Computed values

gurimite (Ba3V2O8) was studied in r2SCAN, where its magnetic moment per atom equals 0.00 Bohr magnetons per atom.